Within r2SCAN+rVV10, the reaction CF3C2H4SH → C3H4F3S* + H* (by S-H scission, on the surface's metal atoms) on bare TiN(100) (1.16 nm² cell) (remark: a structure isn't fully relaxed) is found to have a Bader charge of the reacting S atom at the transition state of -0.31 e and a Bader charge of the reacting H atom at the transition state of -0.20 e.